Computed values

With a mean-field microkinetic model on RPBE//rev-vdW-DF2 (worse than guessing on published processes), we obtain for thermal ALD of Ir on Ir(100) from IrF6, then H2O (doses: 10 Pa for 2 s then 100 Pa for 10 s, with 5 s purges) (remark: this model missed its lab check; etching; that may be false, as this functional puts deposition too far uphill) a net Ir GPC at 200 °C of -0.47 atoms/nm², a net Ir GPC at 300 °C of -11 atoms/nm² and a net Ir GPC at 400 °C of -11 atoms/nm².